Calculated properties

crystal, symmetry, case, functional, remark, principal ¹¹⁹Sn hyperfine coupling constant of smallest magnitude [MHz], intermediate-magnitude principal value of the ¹¹⁹Sn hyperfine tensor [MHz], tin-119 hyperfine tensor eigenvalue with the largest absolute value [MHz]
rutile tin dioxide, "P42/mnm, No. 136", "defect pair of aluminum on the tin site and aluminum on the tin site (Al(Sn)–Al(Sn)), charge 0, spin 1, about C1 symmetry, nucleus: Sn with 6 O at 2.02 to 2.23 Å, 3.74 Å from the atom with the most spin", HSE06, the isotropic part lacks core polarization, 45.4, 48.0, 55.4